Calculated properties

## amorphous gallium zinc oxide with an atomic Ga:Zn ratio of 5:1, Ga atom (bonded to 5 O; to 4 O without the defect; 1.47 Å from the defect) at an O vacancy (charge +2; the missing O was bonded to 3 Ga; nearest metals Ga at 1.5 Å, Ga at 2.0 Å, Ga at 2.8 Å, Ga at 3.0 Å and Ga at 3.4 Å)
r²SCAN results
remark: such values missed their lab check; a learned potential made the glass
quadrupole coupling C_Q of ⁷¹Ga: -15.6 MHz
field-gradient asymmetry η: 0.48

## a-In–Ga–Zn–O with cation ratio In:Ga:Zn = 1:4:1, Ga atom (bonded to 4 O; 3.29 Å from the defect) at an O vacancy (charge +2; the missing O was bonded to 3 Ga; nearest metals Ga at 2.4 Å, Ga at 2.7 Å, Ga at 2.9 Å, Ga at 3.3 Å and Ga at 3.5 Å)
LAK on r²SCAN geometries results
remark: such values missed their lab check; a learned potential made the glass
quadrupole coupling C_Q of ⁷¹Ga: 23.5 MHz

## amorphous Ga₂O₃ (a-Ga₂O₃), Ga atom (bonded to 4 O at 1.84 to 1.90 Å), defect-free quenched configuration #5
LAK on r²SCAN geometries results
remark: such values missed their lab check; a learned potential made the glass
quadrupole coupling C_Q of ⁷¹Ga: -21.3 MHz

## amorphous indium gallium oxide with an atomic In:Ga ratio of 1:5, Ga atom (neighbours O at 1.86, 1.91, 1.93 and 1.98 Å; H at 1.80 Å; nearest metal Ga at 2.74 Å; 1.8 Å from the defect) at an O vacancy holding two H (charge +2; as one H on metal and a hydroxyl; the missing O was bonded to 1 In and 2 Ga; nearest metals Ga at 1.8 Å, Ga at 1.9 Å, In at 2.3 Å, Ga at 3.1 Å and Ga at 3.3 Å)
LAK on r²SCAN geometries results
remark: such values missed their lab check; a learned potential made the glass
quadrupole coupling C_Q of ⁷¹Ga: 21.6 MHz
field-gradient asymmetry η: 0.15

## amorphous In-Ga oxide (In:Ga = 1:1), Ga atom (bonded to 5 O; 3.70 Å from the defect) at an O vacancy holding two H (charge 0; as two H on metals; the missing O was bonded to 3 Ga; nearest metals Ga at 1.6 Å, Ga at 2.1 Å, Ga at 2.4 Å, In at 3.3 Å and Ga at 3.4 Å)
LAK on r²SCAN geometries results
remark: such values missed their lab check; a learned potential made the glass; includes a lasting rearrangement of the glass
quadrupole coupling C_Q of ⁷¹Ga: -27.0 MHz

## amorphous In-Ga-Zn oxide (In:Ga:Zn = 1:3:6), Ga atom (bonded to 4 O; 2.17 Å from the defect) at an O vacancy (charge +2; the missing O was bonded to 1 Ga and 3 Zn; nearest metals Zn at 2.0 Å, Zn at 2.0 Å, Ga at 2.2 Å, Zn at 2.8 Å and Ga at 3.0 Å)
HSE06 on r²SCAN geometries results
remark: such values missed their lab check; a learned potential made the glass; includes a lasting rearrangement of the glass
quadrupole coupling C_Q of ⁷¹Ga: -29.9 MHz

## amorphous Ga-Zn oxide (Ga:Zn = 1:1), Ga atom (bonded to 4 O; 2.52 Å from the defect) at an O vacancy holding two H (charge +2; as one H on metal and a hydroxyl; the missing O was bonded to 2 Ga and 1 Zn; nearest metals Ga at 1.9 Å, Ga at 1.9 Å, Ga at 3.5 Å, Zn at 3.8 Å and Ga at 3.8 Å)
r²SCAN results
remark: such values missed their lab check; a learned potential made the glass; includes a lasting rearrangement of the glass; the sign means little, as η is near 1
quadrupole coupling C_Q of ⁷¹Ga: -24.9 MHz
field-gradient asymmetry η: 0.99

## a-In–Ga–Zn–O with cation ratio In:Ga:Zn = 2:3:1, Ga atom (neighbours O at 1.82, 1.85, 1.88 and 1.88 Å; nearest metal Ga at 3.06 Å; 2.41 Å from the defect) at interstitial H (charge +1; as a hydroxyl; nearest metals Ga at 2.4 Å, Ga at 2.6 Å, In at 2.7 Å, Ga at 2.8 Å and Ga at 3.0 Å)
LAK on r²SCAN geometries results
remark: such values missed their lab check; a learned potential made the glass
quadrupole coupling C_Q of ⁷¹Ga: -14.6 MHz
field-gradient asymmetry η: 0.59

## amorphous gallium zinc oxide with an atomic Ga:Zn ratio of 1:2, Ga atom (bonded to 4 O; to 5 O without the defect; 3.92 Å from the defect) at an O vacancy (charge +2; the missing O was bonded to 1 Ga and 2 Zn; nearest metals Zn at 1.9 Å, Ga at 2.2 Å, Zn at 2.6 Å, Ga at 3.2 Å and Ga at 3.9 Å)
r²SCAN results
remark: such values missed their lab check; a learned potential made the glass; includes a lasting rearrangement of the glass
quadrupole coupling C_Q of ⁷¹Ga: 22.7 MHz
field-gradient asymmetry η: 0.42

## amorphous In-Ga-Zn oxide (In:Ga:Zn = 1:2:1), Ga atom (bonded to 4 O; 3.21 Å from the defect) at an O vacancy (charge +2; the missing O was bonded to 1 In, 1 Ga and 1 Zn; nearest metals Zn at 2.5 Å, In at 2.8 Å, Ga at 2.9 Å, Ga at 3.2 Å and Zn at 3.3 Å)
HSE06 on r²SCAN geometries results
remark: such values missed their lab check; a learned potential made the glass
quadrupole coupling C_Q of ⁷¹Ga: 13.2 MHz

## amorphous Ga-Zn oxide (Ga:Zn = 2:1), Ga atom (neighbours O at 1.81, 1.89, 2.10 and 2.14 Å; H at 1.60 Å; nearest metal Ga at 2.96 Å; 1.6 Å from the defect) at interstitial H (charge -1; as H on metal; nearest metals Ga at 1.6 Å, Zn at 1.8 Å, Ga at 2.9 Å, Ga at 3.2 Å and Zn at 3.2 Å)
LAK on r²SCAN geometries results
remark: such values missed their lab check; a learned potential made the glass; usually not the lowest form at this charge
quadrupole coupling C_Q of ⁷¹Ga: -31.8 MHz
field-gradient asymmetry η: 0.53

## a-In–Ga–Zn–O with cation ratio In:Ga:Zn = 3:2:1, Ga atom (neighbours O at 1.88, 1.91, 1.91 and 2.00 Å; H at 1.69 Å; nearest metal Zn at 2.91 Å; 1.69 Å from the defect) at interstitial H (charge -1; as H on metal; nearest metals Ga at 1.7 Å, In at 2.1 Å, In at 2.1 Å, In at 2.9 Å and Ga at 3.2 Å)
r²SCAN results
remark: such values missed their lab check; a learned potential made the glass; usually not the lowest form at this charge
quadrupole coupling C_Q of ⁷¹Ga: -16.7 MHz
field-gradient asymmetry η: 0.39